Computed values

Si(111):H with one H on every atop site, band of the scissor of CH2 bonded to C and N (mixed with the antisymmetric deformation of CH3 bonded to C; 2 modes per cell) at the reacting site after the step Si-H* + Hf(NEtMe)4 → Si-Hf(NEtMe)3* + HNEtMe, 1.2 nm² per periodic cell; DFT-PBEsol (remark: not checked against measurements; the product may have lower forms); surface-normal component of the infrared intensity per cell: 0.5 km/mol
α-cristobalite SiO2(101) with 4.9 single silanols per nm², band of the umbrella of CH3 bonded to C (mixed with the wag of CH2 bonded to C and N; 3 modes per cell) at the reacting site after the step O-SiMe3* + SiH2(NEt2)2 → O-SiH2(NEt2)* + SiMe3(NEt2) (earlier: SiMe3(NMe2) binds at O-H and loses NMe2 as HNMe2), 1.6 nm² cell; DFT-PBEsol (remark: not checked against measurements; the product may have lower forms; rough, from few k-points); per-cell infrared absorption intensity summed over x and y in the surface plane: 28 km/mol
(0001) surface of β-Si3N4 bearing 6.0 NH2 and 6.0 NH per square nanometer, band of the N-H stretch of weakly hydrogen-bonded NH bonded to two Si (one mode per cell) at the reacting site after the step N-H* + Hf(OMe)4 → N-Hf(OMe)3* + MeOH, 1.5 nm² per periodic cell; rev-vdW-DF2 (remark: not checked against measurements; the product may have lower forms); surface-normal component of the infrared intensity per cell: 11 km/mol
OH-terminated amorphous InGaZnO4 (6.9 OH nm⁻²), band of the torsion of CH3 bonded to C (2 modes per cell) at the reacting site before the step O-H* + O-SiH2(NHtBu)* → (O)2SiH2* + tBuNH2 (earlier: SiH2(NHtBu)2 binds at O-H and loses NHtBu as tBuNH2), 1.2 nm² per periodic cell; rev-vdW-DF2 (remark: not checked against measurements; one small patch, and a learned potential made the glass); surface-normal component of the infrared intensity per cell: 0.6 km/mol
hydroxylated monoclinic HfO2(-111), with 2.3 terminal OH and 2.3 bridging OH per nm², band of the bend of OH bonded to Hf (one mode per cell) at the reacting site before the step O-H* + TaCl5 → O-TaCl4* + HCl, 1.3 nm² cell; DFT-PBEsol (remark: not checked against measurements); surface-normal component of the infrared intensity per cell: 16 km/mol